First-principles data

r2SCAN on HSE06 geometries predicts that a vanadium-on-Si substitution in β-Si3N4 (charge -2, spin 3/2, about Cs symmetry, nucleus: Si with 4 N at 1.64 to 1.75 Å, 3.14 Å from the atom with the most spin) has an integrated spin magnetization in the atom's Voronoi volume of 0.021 electrons.
LAK ΔSCF on r2SCAN geometries predicts that an O atom (neighbours In at 2.13 Å (which has 5 O), In at 2.16 Å (6 O), In at 2.21 Å (6 O), In at 2.35 Å (5 O)) in amorphous In-Ga-Zn oxide (In:Ga:Zn = 3:2:1) (defect-free, quenched sample 4) (remark: not checked against measurements; a learned potential made the glass) has a ΔE_B(O 1s) with respect to the pristine-film O average of -0.31 eV.
r2SCAN molecular dynamics predicts that one impact of a neutral 25 eV Kr atom on bare (100) face of Si with tilted dimers in p(2×2) periodicity (normal incidence, impact line 1.79 Å from a top Si atom and 0.84 Å from another Si atom 1.4 Å below the top, slab at 0 K) (remark: not checked against measurements; one trajectory, not a mean) has a kinetic energy of the scattered Kr of 3.45 eV, an E_f/E_i of the scattered Kr of 13.8 %, a polar exit angle θ_f of scattered Kr, measured from the normal of 16 degrees and a Kr scattering angle on reflection (0 = undeflected) of 164 degrees.
LC-ωPBE-D3(BJ)/SMD//B3LYP-D4 predicts that Si-O bond rupture in the Si(CH2CH2CF3)(OH)2-OSiH3 model cluster by HF2⁻(aq), representing a low-k film or a silane monolayer (microsolvated by 3 extra waters, 1 mol/L etchant, associative route) (remark: this method missed its lab check) has a G_rel of the reactant complex (RC) at 25 °C, with the infinitely separated reactants set to zero of 24.5 kJ mol⁻¹, a free energy of the Si–F bond-forming transition state TS1 relative to the isolated reactants at 25 °C of 61.4 kJ mol⁻¹, a ΔG(INT) vs. separated reactants (adduct, 25 °C) of 54.5 kJ mol⁻¹, a relative Gibbs energy of TS2 (Si-O cleavage and H transfer, 25 °C, separated reactants = 0) of 56.5 kJ mol⁻¹ and a Gibbs free energy of the product complex relative to the separated reactants at 25 °C of 20.1 kJ mol⁻¹.
r2SCAN gives an O atom (bonded to 2 In and 1 Ga; to 1 In, 1 Ga and 1 Zn without the defect; 1.88 Å from the defect) at an O vacancy (charge +2; the missing O was bonded to 2 In and 1 Ga; nearest metals Ga at 2.0 Å, In at 2.2 Å, In at 2.5 Å, Ga at 3.3 Å and Zn at 3.6 Å) in amorphous In-Ga-Zn-O (In:Ga:Zn = 2:1:2) (remark: such values missed their lab check; a learned potential made the glass; includes a lasting rearrangement of the glass) a ¹⁷O NMR quadrupolar coupling parameter C_Q of 5.26 MHz and a quadrupolar asymmetry parameter η_Q of 0.45.
optB86b-vdW gives a stack of MoS2, WS2 and WS2 (bottom to top) in AbA BcB CaC stacking (stacking written from the bottom layer up, anion sites capitalized, lattice mismatch fully accommodated by strain) (remark: not checked against measurements; this method probably binds layers somewhat too strongly) an E_b per interface of 24.98 meV/Å^2.
rev-vdW-DF2 gives the O penetration TS at RuAl(110) (Al/Ru-terminated) (O coverage 1.3 atoms/nm², between the most stable surface site and the most stable subsurface site up to 2.15 Å deep) an O vibrational frequency (lower of two transverse modes, frozen lattice) of 326 cm-1 and a vibrational wavenumber of O in the frozen host (upper of two modes normal to the path) of 545 cm-1.
HSE06 gives a Zn-on-Hf substitution in HfZrO4 (#7) (polar orthorhombic phase, Hf and Zr in alternate (001) planes, charge -1, spin 1/2, about C1 symmetry, nucleus: Hf with 7 O at 2.02 to 2.26 Å, 2.26 Å from the atom with the most spin) (remark: this charge is never the stable one) an integrated spin magnetization in the atom's Voronoi volume of -0.011 electrons, a net p-electron spin within the atom's projector augmented-wave sphere of -0.001 electrons and an integrated d spin density inside the atomic PAW sphere of -0.011 electrons.
HSE06 gives a complex of a Sc-on-Si substitution and a vanadium-on-Si substitution in 4H-SiC (most stable configuration of each charge state) (remark: not checked against measurements) a ΔE_form at ε_vol = -1.5% (hydrostatic), q = -1, E_F at VBM of 297 meV, a ΔE_form at ε_vol = +1.5% (hydrostatic), q = -1, E_F at VBM of -291 meV, a strain-induced shift in formation energy under -2% in-plane biaxial strain on (001), q = -1, E_F = E_VBM of 695 meV, a strain-induced shift in formation energy under +2% in-plane biaxial strain on (001), q = -1, E_F = E_VBM of -915 meV, a formation enthalpy change of the defect in charge state -1 with uniaxial loading along [100] to -1% strain, preferred orientation, Fermi energy at the valence-band edge of 57 meV and a formation enthalpy change of the defect in charge state -1 with uniaxial loading along [100] to +1% strain, preferred orientation, Fermi energy at the valence-band edge of -223 meV.
r2SCAN-D4//ωB97X-D3(BJ) predicts that the abstraction Ru(CH2CHCHCH2)(PhEt)(g) + O(g) → Ru(cyclo[C(CHCH3)CHCHCHCHCH])(CH2CHCHCH2)(g) + OH(g) (PhEt: ethylbenzene) (remark: the same calculation in ωB97M-V missed its lab check on transition metals' reaction enthalpies) has a ΔH_rxn at 298 K of -85.5 kJ mol⁻¹.
r2SCAN gives an O-on-Te substitution in ZnTe (#216) (uncharged defect, oxygen relaxed away from the ideal site) a minimum principal value of the onsite force-constant tensor Φ_ii of the oxygen atom of 3.2 eV/Å², a middle eigenvalue of the on-site force-constant matrix of O of 13.0 eV/Å² and a largest eigenvalue of the on-site force-constant matrix of O of 13.0 eV/Å².
B3LYP-D4/C-PCM with 12 explicit outer waters predicts that aqueous [Cd(C2H7NO)(OH)(H2O)4]⁺ (octahedral, singlet, ligand bound by 1 amine N, protonated at alcohol O; ligand, in any protonation state: ethanolamine) has an average distance from cadmium to the coordinated amino nitrogen of 2.340 Å, a Cd–O(H) bond length (avg.) of 2.241 Å, a Cd–water bond distance (avg.) of 2.416 Å, a number of solute–outer water hydrogen bonds with the solute as donor of 9 and a no. of H-bonds accepted from outer H₂O of 4.
rev-vdW-DF2 on r2SCAN+rVV10 geometries gives one Ne atom in Zr2Al2O7 in the amorphous state (at one cell's bottleneck, in a ring of 4 Al, 1 Zr and 5 O atoms, centred 1.46 Å from the nearest atom of the undisturbed glass, closest contact Ne to O 2.18 Å) (remark: not checked against measurements; a learned potential made the glass; bonds of the glass change) an E_TS − E_gas for permeation (TS: highest point of the easiest path through the glass, gas: free-gas reference state) of 3.05 eV and a diffusion energy barrier ΔE_diff (top of the easiest pathway through the glass, with the lowest-energy site as zero) of 2.60 eV.
LC-ωPBE-D3(BJ)/SMD//B3LYP-D4 predicts that the aqueous-phase reaction of HF with SiH2(SiH3)-SiH3 (Si cluster model) that breaks the Si-Si bond (microsolvated by 6 extra waters, 1 mol/L etchant, associative route) (remark: this method missed its lab check) has a Gibbs energy of activation at 25 °C taken as the largest increase from the reactants or any preceding minimum of 118.3 kJ mol⁻¹ and a log10 of the pseudo-first-order Eyring rate constant per bond in s⁻¹ at 25 °C and 1 mol/L etchant of -7.9.
HSE06 gives a Si vacancy near the interface of SiO2 on the polar faces of 4H-SiC (model 3) (0.6 Å into the 4H-SiC from interface 1, the Si face, (0001), of 4H-SiC against SiO2, at a site bonded to 3 C + 1 O) (remark: one site in one model; the defect moves or rebonds away from this site; includes a wider rearrangement of the stack; this method missed its lab check) a spacing of the (q/q−1) and (q+1/q) charge transition levels, U_eff = ε(q/q−1) − ε(q+1/q), at q = -1 of -0.31 eV.
r2SCAN ΔSCF predicts that Ba on Hf's site next to Ta on Hf's site in monoclinic HfO2 (P21/c) (charge -1, atom: Ba with 7 O at 2.36 to 2.59 Å, part of the defect) (remark: such values missed their lab check, which had only other elements) has a Ba 3d BE shift referenced to the barium-on-hafnium defect with charge -2 of 0.27 eV, an initial-state term of ΔE_B(Ba 3d) (reference: Ba on the Hf site, defect charge -2) of 0.27 eV and a final-state screening term in ΔE_B(Ba 3d) relative to Ba_Hf(q = -2) of 0.00 eV.
ωB97M-V/SMD//B3LYP-D4 gives the first transition state in the aqueous cleavage of the Si-N bond of SiF2-NH in the ring SiF2NH(SiH2NH)3 (a cluster model of silicon nitride) by HF (3 further explicit waters, etchant at 1 mol/L, associative path; at this point: Si-F forms and H transfer) a Wiberg bond order (WBO) of the silicon–nitrogen bond to the leaving group of 0.79, an IAO net charge q(Si) of the central atom of 1.93 e, an IAO atomic charge on the departing N atom of -1.20 e and a WBI of the forming Si–F bond of 0.15.
HSE06 ΔSCF on r2SCAN+rVV10 geometries predicts that a Si atom (in C2H6ClSi; bonded to 2 C and Cl, and to O of the surface) of reacted SiMe2Cl2 (split into C2H6ClSi (on O and Zr) and Cl (on Zr)) on bare, unpassivated (-111) surface of the monoclinic polymorph of ZrO2 (θ = 0.75 nm⁻²) (remark: its lab check passed, but had no case like this; other products may be lower) has an E_B(Si 2p3/2) (adsorbate-free surface E_vac = 0, calibrated to one experimental line) of 107.08 eV.
ωB97M-V/SMD//B3LYP-D4 gives the second reaction intermediate for Si–N bond cleavage by H3PO4 in the silicon nitride cluster model Si(OH)3-NHSi(OH)3 in aqueous solution (3 further explicit waters, etchant at 1 mol/L, associative path; at this point: adduct) a Wiberg bond order (WBO) of the silicon–nitrogen bond to the leaving group of 0.43, an IAO net charge q(Si) of the central atom of 1.87 e and an IAO atomic charge on the departing N atom of -0.97 e.
LDA on r2SCAN+rVV10 geometries predicts that a shorted FeCAP made of (001)-oriented Pca21 Hf0.5Zr0.5O2 and Mo(110) electrodes (8 cation planes thick, ordered alloy, bcc Mo strained to fit the film, abrupt single-domain model, polarization counted from cubic fluorite, with Mo in place of all the outermost cations and 1 O added for each outermost cation at its top interface, polarized away from the top interface) (remark: not checked against measurements; sensitive to spin; the film became distorted at an interface) has a top-contact Schottky barrier for electrons minus that of the stoichiometric contact of 1.03 eV.
r2SCAN gives interstitial P in zinc-blende InP (F-43m) (charge +3, Td symmetry, local vibrational mode: the highest of 2 found about its light atoms, 3-fold degenerate, in a phonon gap) (remark: its lab check passed, but had no case like this; further local modes may be missing; may depend on the cell's size and k-points) a mode frequency (harmonic) of 262 cm-1 and a harmonic vibrational wavenumber (fewer displacements, as in the comparison of functionals) of 264 cm-1.
r2SCAN molecular dynamics gives the recoil ejection of TiO from the surface of (100) surface of TiN, bare before 5.6 N per nm² were replaced by O (outward-normal kick to the whole TiO group incl. shared ligands, 3 Ti-N, 1 Ti-O and 4 O-Ti bonds to the surface, Ti 0.27 Å below the highest atom, 0.71 nm² cell, 0 K, one trajectory, 11.17 eV recoil) a net spin moment inside the atomic spheres of the TiO at 101.69 fs of 1.38 μ_B, a net spin moment inside the atomic spheres of the TiO at 132.32 fs of 1.14 μ_B and a net spin moment inside the atomic spheres of the TiO at 166.22 fs of 1.29 μ_B.
harmonic transition-state theory on RPBE//rev-vdW-DF2 gives CF3CO* dissociation to CF2CO* + F* at the (100) surface of rhodium a log10 of the forward rate constant in s⁻¹ at 200 °C of -0.4, a log10 of the forward rate constant in s⁻¹ at 300 °C of 2.0, a log10 of the forward rate constant in s⁻¹ at 400 °C of 3.6 and a log10 k_b (s⁻¹ per site, unit coverages) at 300 °C of 3.0.
r2SCAN gives an ordered alloy with V on 1 of 16 W sites in W (Im-3m) (neutral W15V cell of symmetry Pm-3m, in tension along [100], other stresses relaxed) a volumetric strain at a tensile strain of 15% of 5.2 %, a volumetric strain at a tensile strain of 17.5% of 5.6 %, a volumetric strain at a tensile strain of 18.8% of 5.8 % and a volumetric strain at a tensile strain of 20% of 5.8 %.